[r2SCAN] RuO2F2 [P41212]: plasma energy ħω_p = 1.70 eV, square root of the mean-square Fermi velocity = 1.83 ×10⁵ m/s, ρλ = 37.5 ×10⁻¹⁶ Ω m², minimum unscreened plasma frequency = 1.17 eV, largest intraband plasma frequency = 2.43 eV, product of bulk resistivity and mean free path (ρ_0λ) along the optimal axis = 19.8 ×10⁻¹⁶ Ω m²
[r2SCAN] rubidium hexafluoroarsenate [R-3m, no. 166]: minimum As–F interatomic distance = 1.74 Å, minimum Rb–F interatomic distance = 3.09 Å